* amorphous phase of In-Ga-Zn-O with 4:1:1 cation stoichiometry, O atom (bonded to 3 In; to 4 In without the defect; 3.24 Å from the defect) at an O vacancy holding one H (charge -1; as H on metal; the missing O was bonded to 2 In and 1 Ga; nearest metals In at 1.7 Å, In at 1.8 Å, In at 2.1 Å, In at 3.0 Å and In at 3.6 Å): LAK on r²SCAN geometries (remark: such values missed their lab check; a learned potential made the glass; it may ionize in a larger cell; metals trap two of the electrons, and in HSE06 such forms are almost never as stable as charge +1) NQCC C_Q for ¹⁷O 4.12 MHz
* CH₂OH(ads) → HCHO(ads) + H(ads) on the Ru(101̄5) surface: rev-vdW-DF2 (remark: this method missed its lab check) Ea from the adsorbed reactant 0.58 eV
* 3C-silicon carbide, Al substituting for Si, in its lowest form at each charge: HSE06 (remark: not checked against measurements) relaxation volume of the defect with charge 0 3.7 Å^3, dE_f/dε for biaxial strain in the (001) plane, tension positive, q = 0 -72 meV/%, lowest slope of formation energy vs. tensile strain among defect orientations, uniaxial stress along [110], charge 0 -60 meV/%, maximum ∂E_form/∂ε over orientations, uniaxial tension along [110] with lateral relaxation, charge state 0 -16 meV/%
* amorphous Si3N4 with 4.3 NH2 and 4.3 NH per nm², H2 adsorbed on a full inhibitor layer of benzenethiol (bound by PhSH + NH2* → C6H5S* + NH3; 3.4 per nm²), 1.16 nm² cell: r²SCAN+rVV10 (remark: this method missed its lab check on layers' densities and losses; one patch of a glass that a learned potential made; the slab has a lower form) molecular E_ads, negative for exothermic adsorption -0.06 eV
* Br-substituted rutile TiO₂(110) (initially bare, 1.7 O/nm² replaced, 2 Br per O), removal of one surface atom as TiBr4(g), 1.15 nm² cell: RPBE//r²SCAN+rVV10 (remark: not checked against measurements; a rebuilt layer, which a real surface needn't reach; an upper bound; sensitive to the slab's thickness) removal energy at the easiest site found, with any ligands taken from the surface 0.62 eV
* NbP (I41md), free-standing 0.61 nm diameter [100] nanowire, 6 atoms per repeat, as Nb3P3: PBEsol + non-self-consistent spin-orbit coupling on rescaled r²SCAN geometries g(EF), electronic density of states per atom at the Fermi level 0.657 states/(eV atom)
* cyclo[CCHCHCHCH] ligand loss from Rh(cyclo[CCHCHCHCH])(CO)₂* to give Rh(CO)₂* and cyclo[CCHCHCHCH]* on Al/Rh-terminated RhAl(110): harmonic transition-state theory on rev-vdW-DF2 (remark: this method missed its lab check on barriers; the barrier may be too low, as DFT didn't follow the whole path) 200 °C forward rate constant, log10(k/s⁻¹) 0.6, 300 °C forward rate constant, log10(k/s⁻¹) 2.9, 400 °C forward rate constant, log10(k/s⁻¹) 4.6, 300 °C reverse rate constant per site at unit coverages, log10(k/s⁻¹) 3.8
* SiHI_ad → SiH_ad + I_ad on TiSi₂(021) (C49 phase, Si termination, axes b > c > a): harmonic transition-state theory on rev-vdW-DF2 (remark: this method missed its lab check on barriers) 200 °C forward rate constant, log10(k/s⁻¹) 11.6, 300 °C forward rate constant, log10(k/s⁻¹) 11.8, 400 °C forward rate constant, log10(k/s⁻¹) 12.0, 300 °C reverse rate constant per site at unit coverages, log10(k/s⁻¹) 4.8
* isolated neutral Mg–Pb diatomic system, lowest electronic state found, head-on collision, by centre-of-mass energy: scalar-relativistic LDA (remark: not checked against measurements) r_min(E = 300 eV) 0.808 angstrom, r_min(E = 1000 eV) 0.565 angstrom, r_min(E = 3000 eV) 0.3913 angstrom
* TiN (100), bare, reaction [C6H13S]* + MoO2Cl2 → Cl* + [C6H13S]MoO2Cl at a full inhibitor layer of hexanethiol (bound by HexSH → C6H13S* + ½ H2; 5.6 per nm²), less one molecule per cell,, 1.78 nm² cell, gas at 10 Pa: transition-state theory on r²SCAN+rVV10 (remark: not checked against measurements; a lower path may exist; from a constrained structure, not a true saddle; its electronic state is in doubt; the top may be a constrained point on the way into the layer; with estimated vibrations) log10 of the net rate per site in s⁻¹ at 250 °C, for this reaction in the absence of competing ones -15.8, log10 of the net rate per site in s⁻¹ at 400 °C, for this reaction in the absence of competing ones -9.0, log10 of the net rate per site in s⁻¹ at 550 °C, for this reaction in the absence of competing ones -4.7
* gas-phase reaction BMe2(OMe) → BMe(OMe) + Me: a collision-limit estimate on ωB97M-V//PBE0-D3(BJ) (remark: not checked against measurements) log10 of an upper bound on the high-pressure rate constant in s⁻¹ at 200 °C -29.6, log10 of an upper bound on the high-pressure rate constant in s⁻¹ at 300 °C -21.2, log10 of an upper bound on the high-pressure rate constant in s⁻¹ at 400 °C -15.3
* gaseous AsHMe2: PBE0-D3(BJ) interatomic distance between the central arsenic atom and the hydrogen atom of the ligand 1.523 angstrom, interatomic distance between the central arsenic atom and the carbon atom of the ligand 1.967 angstrom, partial charge on the central As from IAO population analysis 0.38 e, net atomic charge of the central arsenic atom by Bader partitioning 0.86 e
* amorphous In-Ga-Zn oxide (In:Ga:Zn = 1:3:6), O atom (bonded to 1 In and 3 Zn; 3.89 Å from the defect) at interstitial H (charge -1; as a hydroxyl; nearest metals Zn at 2.4 Å, Ga at 2.4 Å, Zn at 2.6 Å, Ga at 2.9 Å and Zn at 3.2 Å): r2SCAN (remark: such values missed their lab check; a learned potential made the glass; it may ionize in a larger cell; metals trap two of the electrons, and in HSE06 such forms are almost never as stable as charge +1) NQCC C_Q for ¹⁷O -1.77 MHz, electric-field-gradient (EFG) asymmetry η 0.84
* self-trapped holes (a peroxide at charge +2) in amorphous In-Ga-Zn oxide (In:Ga:Zn = 1:3:2), on atoms within a few Å of an O site at the top of the valence band, originally bonded to Zn at 1.93 Å, Zn at 2.07 Å, In at 2.09 Å, Zn at 2.14 Å: DD-PBE0 (remark: a learned potential made the glass; not checked against measurements, and a related check on crystals missed; one site in one model) (0/2+) defect level below the bottom of the conduction band 2.71 eV, (0/2+) defect level above the top of the valence band 1.37 eV
* isolated neutral Tc–Os diatomic system, lowest electronic state found, relative to the separate atoms: scalar-relativistic r²SCAN (remark: not checked against measurements) V(r = 0.35 Å) 10865.9 eV, V(r = 0.4 Å) 7447.0 eV, V(r = 0.45 Å) 5180.0 eV, V(r = 0.5 Å) 3655.8 eV, V(r = 0.6 Å) 1962.0 eV, V(r = 0.7 Å) 1124.4 eV
* bare Pnma-NiSi(010) (shortest cell edge along b), C atom (bonded to 3 H and Pt; C-Pt 2.05 Å; one of 2 alike) of intact adsorbed Pt(MeCp)Me3, coverage 0.89 per nm²: RPBE ΔSCF on r²SCAN+rVV10 geometries (remark: not checked against measurements; the thin slab distorts; the surface is metastable, as it has a lower form; partly dissociated, with a bond stretched by over 18%; at best metastable, as a reacted form is lower) C 1s CLS vs. C bonded to 3 H and Pt in gaseous (CH3C5H4)Pt(CH3)3, aligned to the vacuum level by adding the adsorbate-free slab's work function -0.73 eV
* absorbed moisture (a single H2O, molecular or as two -OH groups) in amorphous indium-gallium-zinc oxide with a metal atom ratio of 2:1:2, mean over sites beside voids: HSE06 (relaxed in HSE06) (remark: a learned potential made the glass; not checked against measurements, and a related check on crystals missed) energy of two hydroxyls relative to the intact molecule -0.20 eV
* cation–anion co-doped tetragonal ZrO₂ (P42/nmc) with Sc on 6.25% of cation sites and F on 3.12% of anion sites, stress-free, one quasi-random Zr30Sc2O62F2 cell: r²SCAN+rVV10 mean Bader charge on Sc atoms 2.14 e, mean Bader charge on Zr atoms 2.70 e, mean Bader charge on O atoms -1.35 e, mean Bader charge on F atoms -0.82 e
* cubic Y2O3 (Ia-3), interstitial O next to interstitial O, in its lowest form at each charge: DD-r²SCAN (remark: the supercell may bias an open shell's anisotropy; not checked against measurements) min eig(Pij), elastic dipole tensor, q = +1, EF − E_VBM = 0 (positive for expansion) 7.5 eV, elastic dipole P_mid (intermediate eigenvalue, positive for outward expansion of the crystal), charge +1, EF = VBM 18.3 eV, maximum principal elastic dipole, charge +1, EF − E_VBM = 0 (positive for expansion) 23.1 eV
* gas-phase reaction Cu(hfac)2(NCMe) → Cu(hfac)2 + MeCN, NCMe: acetonitrile, hfac: hexafluoroacetylacetonato: a collision-limit estimate on PBE0-D3(BJ) (remark: not checked against measurements) log10 of an upper bound on the high-pressure rate constant in s⁻¹ at 200 °C 12.5
* wz-ZnO with 2.08% of the O sites vacant and no compensating defects, stress-free, Zn48O47 cell, uniform polarization reversal through the layered hexagonal structure: HSE06 on r²SCAN+rVV10 geometries calculated bandgap (at the transition state) 2.05 eV
* OH⁻-mediated Ge–O bond scission in the GeO₂ model cluster GeCl₃-OGeH₃ in water, 3 further explicit waters, etchant at 1 mol/L, associative path: r²SCAN-D4/SMD//B3LYP-D4 (remark: this method missed its lab check) Gibbs energy of the third reaction intermediate (adduct) minus the summed Gibbs energies of the individual reactants at 25 °C -52.2 kJ mol⁻¹, TS4 Gibbs energy ΔG referenced to the separate reactants at 25 °C (Ge–O bond rupture) -38.4 kJ mol⁻¹, Gibbs free energy of the product complex relative to the separated reactants at 25 °C -60.7 kJ mol⁻¹
* CrB-type calcium monosilicide (No. 63), (110) top surface, current in that plane and perpendicular to [001], single crystal with fully diffuse surfaces: r²SCAN + a Boltzmann size-effect model (remark: not checked against measurements; its bulk resistivity comes from a calculation that missed its lab check) resistivity at 295 K for a film thickness of 5 nm 116 micro-ohm cm, resistivity at 295 K for a film thickness of 10 nm 87.9 micro-ohm cm, resistivity at 295 K for a film thickness of 20 nm 73.5 micro-ohm cm
* process H₂O + Ge(OH)₃(OGeF(OH)₂) → GeF(OH)₃ + Ge(OH)₄ in the aqueous phase, undissociated molecules at 1 mol/L in pure water, no explicit solvent: PBE0-D3(BJ)/SMD//B3LYP-D4 (remark: checked against only a few measurements) Gibbs free energy of reaction at 25 °C -8.0 kJ mol⁻¹